Task: estimate the PET-OMat-S (machine-learned potential) result for orthorhombic TiNb2Sb (space group No. 40).
Answer: frequency of the lowest Γ-point optical mode (negative values denote imaginary frequencies) 94.99 cm-1

Task: estimate the r2SCAN result for BiCu2Sn4 (space group R-3m).
Answer: frequency of the lowest Γ-point optical mode (negative values denote imaginary frequencies) 41.92 cm-1

Q: What does PET-OMAD-S (machine-learned potential) give for monoclinic WTaAl6 (space group No. 12)?
A: The frequency of the lowest Γ-point optical mode (negative values denote imaginary frequencies) is 99.57 cm-1.

Task: estimate the r2SCAN result for orthorhombic CdZnSSe (space group No. 25).
Answer: frequency of the lowest Γ-point optical mode (negative values denote imaginary frequencies) 61.86 cm-1, direction-averaged optical dielectric constant 6.007, average lattice thermal conductivity at 300 K 9.475 W m⁻¹ K⁻¹, mean κ_lat of the monoisotopic crystal at T = 300 K 9.746 W m⁻¹ K⁻¹ and direction-averaged n(0) 2.451

Q: What does PBEsol give for rhombohedral Sc4In3N7 (space group No. 160) (-4.5% uniaxial strain along [0001], other dimensions held)?
A: The frequency of the lowest Γ-point optical mode (negative values denote imaginary frequencies) is 76.25 cm-1, the direction-averaged optical dielectric constant is 9.655 and the direction-averaged n(0) is 3.107.

Q: What does rVV10 give for ScFBrI (space group R3m)?
A: The frequency of the lowest Γ-point optical mode (negative values denote imaginary frequencies) is 76.07 cm-1.

Task: estimate the r2SCAN result for orthorhombic CoPdNi4 (space group No. 65) (+2.25% biaxial strain in the (001) plane).
Answer: frequency of the lowest Γ-point optical mode (negative values denote imaginary frequencies) 134.4 cm-1

Task: estimate the PBEsol result for monoclinic Cd6SeS3Te2 (space group No. 5) (+2.4% shear strain between [100] and [010]).
Answer: frequency of the lowest Γ-point optical mode (negative values denote imaginary frequencies) 35.47 cm-1

Task: estimate the PBEsol result for D03 Cu3Al (-1% uniaxial strain along [001]).
Answer: frequency of the lowest Γ-point optical mode (negative values denote imaginary frequencies) 161.4 cm-1

Task: estimate the r2SCAN result for trigonal ZnS (space group No. 156) (+2.4% biaxial strain in the (0001) plane).
Answer: frequency of the lowest Γ-point optical mode (negative values denote imaginary frequencies) 34.41 cm-1, direction-averaged optical dielectric constant 5.412, direction-averaged n(0) 2.326 and birefringence (n_e − n_o) -0.024
Measurements on unstrained ZnS (wurtzite, P63mc) find a size of the birefringence of 0.004 (single crystal, at 1400 nm). Measurements on unstrained ZnS (zincblende, F-43m) find an electronic permittivity of 5.14 and a refractive index of 2.37 (average index).

Q: What does PBEsol give for FrRb2Ag3As2 (space group R-3m)?
A: The frequency of the lowest Γ-point optical mode (negative values denote imaginary frequencies) is 41.64 cm-1.

Q: What does HSE06 give for YVO4 (space group I41/amd) (+3% shear strain between [001] and [100])?
A: The frequency of the lowest Γ-point optical mode (negative values denote imaginary frequencies) is 104.8 cm-1.

Task: estimate the HSE06 result for monoclinic Mg2BeS3 (space group No. 9).
Answer: frequency of the lowest Γ-point optical mode (negative values denote imaginary frequencies) 101.1 cm-1

Task: estimate the PET-OMAD-S (machine-learned potential) result for AlVPd2 (space group P4/mmm).
Answer: frequency of the lowest Γ-point optical mode (negative values denote imaginary frequencies) 107.7 cm-1

Task: estimate the r2SCAN result for trigonal MgHgZn2Se4 (space group No. 156).
Answer: frequency of the lowest Γ-point optical mode (negative values denote imaginary frequencies) 23.21 cm-1, average lattice thermal conductivity at 300 K 2.740 W m⁻¹ K⁻¹, in-plane (⊥ c) lattice thermal conductivity at 300 K 3.542 W m⁻¹ K⁻¹ and mean κ_lat of the monoisotopic crystal at T = 300 K 2.840 W m⁻¹ K⁻¹

Task: estimate the BLYP result for PtPbBiO6 (space group P312).
Answer: frequency of the lowest Γ-point optical mode (negative values denote imaginary frequencies) 57.02 cm-1